{"formula": "wurtzite AlN", "case": "interstitial carbon atom, charge +3, spin 1/2, about C3v symmetry, nucleus: N with 1 C at 1.47 Å and 3 Al at 1.94 to 2.01 Å, 1.47 Å from the atom with the most spin, mean of 3 alike", "xc": "DD-PBE0 on HSE06 geometries", "remark": "this charge is never the stable one; a lower, rearranged state exists", "¹⁴N Fermi contact hyperfine constant [MHz]": 8.66, "axial part b of the ¹⁴N hyperfine interaction (A∥ = a_iso + 2b) [MHz]": 4.96, "quadrupolar coupling constant CQ for nitrogen-14 [MHz]": 3.42, "Voronoi spin population of the atom [electrons]": 0.090}
{"formula": "SiCl3N(CH3)2 adsorbed on Si-terminated NiSi2(111)", "xc": "detailed balance with unit sticking on r²SCAN+rVV10//rev-vdW-DF2", "remark": "the same calculation in rev-vdW-DF2 missed its lab check on binding energies", "log10 of the desorption rate constant in s⁻¹ at 200 °C": 11.4, "log10 of the desorption rate constant in s⁻¹ at 300 °C": 12.4, "log10 of the desorption rate constant in s⁻¹ at 400 °C": 13.1}